## dissociation of adsorbed Rh(CH<sub>2</sub>CHCH<sub>2</sub>) into adsorbed Rh(CH<sub>2</sub>CHCH) and H on Rh(111)
optB88-vdW//rev-vdW-DF2 results
remark: the same calculation in rev-vdW-DF2 missed its lab check
activation barrier from the adsorbed reactant: 0.71 eV

## reaction RuCp2* → Ru(cyclo[CCHCHCHCH])(Cp)* + H* on Ru(0001) precovered with 7.5 H per nm², A = 1.59 nm²
RPBE//rev-vdW-DF2 results
remark: the reactant is unbound in this method, so this means little
activation barrier from the adsorbed reactant: 0.19 eV

## *MoOF<sub>4</sub> → *MoF<sub>4</sub> + *O on Mo(110) predosed with oxygen to 8.0 atoms nm⁻², A = 1.12 nm²
r²SCAN+rVV10//rev-vdW-DF2 results
remark: the same calculation in rev-vdW-DF2 missed its lab check on clean surfaces' barriers; the layer rearranges into a higher form than its reference, and a lower one may exist
activation barrier from the adsorbed reactant: 0.04 eV
reverse activation barrier from the separately adsorbed products: 0.76 eV
energy of the transition state relative to the gas-phase reactant: -2.82 eV
energy of the transition state less that on the clean surface, both relative to the gas: 1.25 eV

## dissociation of adsorbed BHF into adsorbed BF and H on Ir(111)
r²SCAN+rVV10//rev-vdW-DF2 results
remark: the same calculation in rev-vdW-DF2 missed its lab check; the saddle is mainly another motion than the bond's breaking
activation barrier from the adsorbed reactant: 0.06 eV

## elementary step *NiCl → *Ni + *Cl on the Si-terminated (111) surface of NiSi<sub>2</sub>
rev-vdW-DF2 results
remark: this method missed its lab check
activation barrier from the adsorbed reactant: 1.09 eV